diffusion of the pair of substitutional Ru and a vacancy on Cu sites along the (112)[1-10] symmetric tilt grain boundary in θ-CuAl2 by r²SCAN (remark: not checked against measurements) => defect segregation energy with respect to bulk CuAl2 (negative = bound) -1.57 eV
diffusion of the interstitial H along the coincidence interface of Al-terminated θ-CuAl2(001) with two sheets of graphene, matched at 3:20 surface cells, rotated by 15°, graphene strained by 3.5% and -0.4% by r2SCAN+rVV10 (remark: the same calculation in r2SCAN missed its lab check; an idealized interface) => defect segregation energy with respect to bulk CuAl2 (negative = bound) -0.54 eV
diffusion of the Al vacancy along the coincidence interface of Al-terminated θ-CuAl2(001) with Ta-terminated WC-type TaN(0001), 3:15 coincidence cell, rotation angle 15°, TaN strained by 0.1% and -3.7% by RPBE (remark: the same calculation in r2SCAN missed its lab check; an idealized interface) => defect segregation energy with respect to bulk CuAl2 (negative = bound) -0.79 eV